Computed values

According to GGA-PBE, MgSnO$_3$ (space group Pm-3m, No. 221) has a theoretical direct band gap of 1.872 eV.
According to PBE0, ordered ZnSe$_{0.5}$Te$_{0.5}$ (space group P3m1, No. 156) has a theoretical direct band gap of 1.771 eV. Experimentally, ZnSe0.5Te0.5 (alloy, F-43m) has a band gap of 2.12 eV.
According to LDA (VWN), Sr$_2$ZrSnO$_6$ (space group I4/m, No. 87) (uniaxially strained by -0.8% along [001]) has a theoretical direct band gap of 4.081 eV.
At the HSEsol level, InGaSc2N4 (space group P-42m, no. 111) (in the InGaAl2N4 lattice) shows a theoretical direct band gap of 3.750 eV.